Simulation summary

Pm-3m TmAu(110) on Pnma ScAlO3(100)
functional: r2SCAN+rVV10 with HSE06 band edges
remark: this method failed a lab check: a barrier's change between two metals on one substrate; 4f levels left out
φBn: 1.65 eV
φBp: 4.89 eV

LaPO4(010)–Cr(110) interface
functional: r2SCAN+rVV10 with HSE06 band edges
φBn: 2.93 eV

Pd(110) on top of BAs(110)
functional: r2SCAN+rVV10 with HSE06 band edges
remark: this method failed a lab check: a barrier's change between two metals on one substrate
φBn: 1.45 eV
φBp: 0.31 eV

4H-structured SiC(10−10)–Ni(001) interface
functional: r2SCAN+rVV10 with HSE06 band edges
φBn: 1.74 eV
expt.: Ni on SiC (4H): Schottky barrier for electrons 1.63 eV (film, 298 K, n-type epilayer, zero bias, approximate value for all samples, I-V)